Simulation summary

formula & system & method & remark & molecular adsorption energy (negative if bound) [eV] \\
\hline
a-SiO$_2$ with an OH site density of 4.1 sites/nm² & bis(ethylbenzene)molybdenum adsorbed on a full inhibitor layer of butylphosphonic acid (bound by BuPO3H2 + OH* → PC4H10O3* + H2O; 3.4 per nm²), less one molecule per cell,, simulation cell cross-section 1.45 nm² & r²SCAN+rVV10 & not checked against measurements; a better pose may have been missed; one patch of a glass that a learned potential made; the slab has a lower form & -0.76 \\